DFT results

## BaGa4Ge3 [P4/mmm]
r2SCAN results
(ρλ)_max (worst transport axis): 67.1 ×10⁻¹⁶ Ω m²

## cobalt chromate (CoCrO4) [I4_1md]
r2SCAN+U results
(ρλ)_max (worst transport axis): 44.2 ×10⁻¹⁶ Ω m²
current spin polarization: 100 %

## Y5Al2Te [I4/mcm]
r2SCAN results
(ρλ)_max (worst transport axis): 32.5 ×10⁻¹⁶ Ω m²
current spin polarization: 38 %

## SrPdZn2Sn [Imm2]
r2SCAN results
(ρλ)_max (worst transport axis): 18.0 ×10⁻¹⁶ Ω m²